The reaction SiMe3Cl → SiMe3* + Cl* (SiMe3Cl = chlorotrimethylsilane) on clean Ru(0001) (slab cell with a surface area of 1.01 nm²) was studied in r2SCAN+rVV10 (remark: this method missed its lab check on barriers), where its activation energy from the adsorbed state equals 0.58 eV and its transition-state energy relative to the separated reactants equals -0.29 eV.

Within r²SCAN, substitutional Au on the Ga site in β-gallium oxide (space group C2/m) (4i Wyckoff site, 6 O neighbours, mean distance 2.00 Å) (remark: this charge state isn't settled) is found to have a shortest Au–O separation, defect charge 0 of 2.00 angstrom and an Au off-site displacement, q = 0 of 0.06 angstrom.

Within r2SCAN-D4//ωB97X-D3(BJ), the gas-phase dissociation WPhCl5 → WCl5 + Ph (remark: not checked against measurements) is found to have a dissociation energy at 0 K of 1.52 eV.

An O atom (bonded to 2 Ga at 1.87 to 1.94 Å and 2 Zn at 2.09 to 2.21 Å; 5.1 Å into the amorphous InGaZn4O7 from the interface) in a stack of a-HfO<sub>2</sub>-coated a-InGaZn<sub>4</sub>O<sub>7</sub> was studied in HSE06 (remark: one small model of the interface), where its IAO-derived net atomic charge q(O) in the ground state equals -0.97 e.

An O atom (bonded to 2 In and 2 Zn; to 2 In and 1 Zn without the defect; 3.44 Å from the defect) at an O vacancy holding one H (charge +1; as H on metal; the missing O was bonded to 3 In and 1 Zn; nearest metals In at 2.0 Å, In at 2.3 Å, In at 2.5 Å, Zn at 2.6 Å and Zn at 2.6 Å) in a-InZnO (In:Zn = 1:1) was studied in r²SCAN (remark: such values missed their lab check; a learned potential made the glass), where its nuclear quadrupole coupling constant C_Q of ¹⁷O equals -2.24 MHz and its η (EFG) equals 0.76.

Within transition-state theory on r2SCAN+rVV10, the reaction Mo(cht)(CO)3 → Mo(cht)(CO)2* + CO* (Mo(cht)(CO)3 = tricarbonyl(cycloheptatriene)molybdenum) on clean Mo(110) (1.12 nm² slab cell, gas phase at 10 Pa) (remark: this method missed its lab check on sticking probabilities; a higher saddle may lie on the way) is found to have a log10 of the backward rate constant (s⁻¹) at 250 °C of 6.1.

Within RPBE, W-vacancy-assisted migration of W-site Si in tungsten (path: the lowest for long-range travel) (remark: the same calculation in PBEsol missed its lab check) is found to have an activation volume for migration (positive when the barrier increases with pressure) of 0.3 Å^3, a minimum ∂E<sub>m</sub>/∂ε<sub>biax</sub> over orientations, (110) plane, tensile strain positive of -69 meV/%, a biaxial strain sensitivity of the activation energy for migration, (110) plane, tension positive, signed maximum over orientations of 47 meV/%, a smallest signed change in migration barrier per unit tensile strain over all orientations, uniaxial stress along [100] of -9 meV/% and a max. dE_m/dε over orientations (uniaxial stress ∥ [100], tensile ε > 0) of 1 meV/%.

Within LDA, perovskite CaTiO3 ((001) film at +2% biaxial strain, space group Pmn21, pseudocubic axes a ≤ b, single domain at 0 K and fixed strain) (remark: the same calculation in r2SCAN+rVV10 missed its lab check; the cell is polar, so this may be a frozen ferroelectric's response; r2SCAN+rVV10 overestimates undoped CaTiO3's permittivity) is found to have a lowest eigenvalue of ε(0) of 72.8, a middle principal value of the diagonalised static permittivity tensor of 78.6 and a maximum static dielectric eigenvalue ε<sub>max</sub> of 103.

An O atom (of a hydroxyl; neighbours Zn at 2.04 Å (which has 5 O), In at 2.23 Å (6 O), In at 2.38 Å (7 O); H at 0.970 Å; 0.97 Å from the defect) at interstitial H (charge +1; as a hydroxyl; nearest metals In at 2.5 Å, In at 2.7 Å, In at 2.7 Å, In at 2.7 Å and Zn at 2.7 Å) in amorphous In-Ga-Zn oxide (In:Ga:Zn = 2:2:1) was studied in r²SCAN (remark: not checked against measurements; a learned potential made the glass; includes a lasting rearrangement of the glass; without the cell's charged background, about 0.2 eV higher per unit of positive charge; with the core hole its sign may differ), where its initial-state O 1s core-level binding energy shift relative to the O average in the defect-free film equals 0.50 eV and its initial-state ΔBE(O 1s) vs. the same atom without the defect equals 1.19 eV.

Within r2SCAN ΔSCF on r2SCAN+rVV10 geometries, an F atom (bonded to Ti of the surface; one of 3 alike) of reacted hexafluorobutadiene (split into C4F3 (on Si and Ti) and 3 × F (on Ti)) on clean (001) face of TiSi<sub>2</sub> in the C54 structure (θ = 0.64 nm⁻²) (remark: its lab check passed, but had no case like this; the thin slab distorts; the surface is metastable, as it has a lower form; other products may be lower) is found to have a F 1s binding energy (referenced to the Fermi level, calibrated to one measured line) of 683.54 eV.

Within transition-state theory on ωB97M-V//r2SCAN+rVV10, HfCl4 adsorbed on a-InGaZnO<sub>4</sub> slab with 6.9 surface OH per nm² (1.16 nm² slab cell, gas phase at 10 Pa) (remark: not checked against measurements; includes a rearrangement of the surface; one patch of a glass that a learned potential made; the adsorbed molecule has a nearly broken bond; the slab has a lower form) is found to have a log10 of the equilibrium fractional coverage by the intact molecule at 250 °C, ignoring reactions of 0.0.

the gas-phase ion-pair formation e⁻ + MoO(OEt) → MoO⁻ + OEt⁺ (rearranged) + e⁻ was studied in CCSD(T)//ωB97X-D3(BJ) (remark: not checked against measurements; some of this molecule's thresholds have a large triples correction; a ground state's spin is unsure), where its thermochemical onset at 0 K equals 9.71 eV.

Within GGA-PBEsol, In on Al's site in wurtzite AlN (space group P63mc) (neutral) is found to have an In self-force constant along the softest principal axis of 18.3 eV/Å², an intermediate principal value of the onsite force-constant tensor Φ<sub>ii</sub> of the indium atom of 20.1 eV/Å² and an In self-force constant along the stiffest principal axis of 20.1 eV/Å².

Within r²SCAN, a single interstitial Cu atom in a-In<sub>2</sub>O<sub>3</sub> (charge state +2, averaged over cells) (remark: a learned potential made the glass) is found to have a Bader charge of Cu at the migration saddle point of 1.09 e, a net spin moment at the transition state of migration of 1 Bohr magnetons, a d<sub>min</sub>(Cu–X), X = any atom, migration saddle point of 1.86 angstrom and a saddle-point strain energy of the amorphous network during migration of 4.08 eV.

Within rev-vdW-DF2, SiMe3(NHSiMe3) adsorbed on bare RuAl(110) (1.00 intact molecules per nm²) (remark: the same calculation in r2SCAN+rVV10 missed its lab check; at best metastable, as a reacted form is lower in r2SCAN+rVV10) is found to have a ΔE<sub>ads</sub> (negative means binding) of -1.02 eV.

Within transition-state theory on HSE06-D3(BJ)//r2SCAN+rVV10, the etch step (*O)3SiCl + HCl(g) → (*O)2SiCl2 + *OH (HCl breaking the Si-O back bond) on OH-terminated SiO<sub>2</sub>(101) (α-cristobalite, single silanols, 4.9 OH nm⁻²) (1.63 nm² slab model) (remark: r2SCAN+rVV10 missed its lab check on barriers) is found to have a log10 of the reaction rate per free site in s⁻¹ from the gas phase at 1 Torr and 25 °C of -22.8, a log10 of the reaction rate per free site in s⁻¹ from the gas phase at 1 Torr and 250 °C of -12.2, a log10 of the reaction rate per free site in s⁻¹ from the gas phase at 1 Torr and 600 °C of -6.4, a log10 k (k in s⁻¹, reaction from the adsorbed state, 25 °C) of -18.4, a log10 k (k in s⁻¹, reaction from the adsorbed state, 250 °C) of -5.4 and a log10 k (k in s⁻¹, reaction from the adsorbed state, 600 °C) of 1.4.